DFT results

When CCCC/Ir(211) is calculated with rev-vdW-DF2, the net Bader charge on the adsorbate is -1.06 e, the work function change on adsorption (one adsorbate per 1.09 nm²) is 0.03 eV and the highest harmonic wavenumber of the adsorbate is 1078 cm-1.
When cyclic C(CH₂CH₃)CH₂CH₂CH₂CH₂ adsorbed on the Rh(211) surface is calculated with rev-vdW-DF2, the net Bader charge on the adsorbate is 0.03 e, the work function change on adsorption (one adsorbate per 1.07 nm²) is -1.01 eV and the highest harmonic wavenumber of the adsorbate is 3009 cm-1.
We ran rev-vdW-DF2 on N₂H₄ adsorbed on the Mo(110) surface precovered with 7.1 × 10^14 F atoms/cm² (1.12 nm² surface supercell) (remark: the layer rearranges into a higher form than its reference, and a lower one may exist) and found that its net Bader charge on the adsorbate is 0.19 e, its work function change on adsorption is -1.14 eV and its highest harmonic wavenumber of the adsorbate is 3375 cm-1.
When COOH/β-Mo₂N(001) (mixed Mo/N termination) is calculated with rev-vdW-DF2, the net Bader charge on the adsorbate is -0.83 e, the work function change on adsorption (one adsorbate per 1.08 nm²) is -0.02 eV and the highest harmonic wavenumber of the adsorbate is 3470 cm-1.
When HNCO on hydroxylated α-cristobalite SiO₂(101) with 4.9 Q3 silanols per nm² (molecularly adsorbed at 0.61 per nm²) is calculated with r2SCAN+rVV10 (remark: at best metastable, as a reacted form is lower in r2SCAN+rVV10), the net Bader charge on the adsorbate is -0.01 e and the vacuum level shift on adsorption is 0.05 eV.
When acetic acid adsorbed on TiN(111), with a full layer of O in the places of the next N, and H on one O in three (molecularly adsorbed at 1.08 per nm²) is calculated with r2SCAN+rVV10 (remark: an idealized termination), the net Bader charge on the adsorbate is -0.01 e and the work function change on adsorption is 0.00 eV.
We ran r2SCAN+rVV10 on AlEt3 adsorbed on Ru(0001), with a quarter layer of O in hcp hollows (2×2) (molecularly adsorbed at 0.99 per nm²) and found that its net Bader charge on the adsorbate is 0.26 e and its work function change on adsorption is -0.59 eV.
We ran rev-vdW-DF2 on CH3CH2CH2CH2 adsorbed on Al-terminated θ-CuAl2(001) and found that its net Bader charge on the adsorbate is -0.75 e, its work function change on adsorption (one adsorbate per 1.46 nm²) is -0.06 eV and its highest harmonic wavenumber of the adsorbate is 3003 cm-1.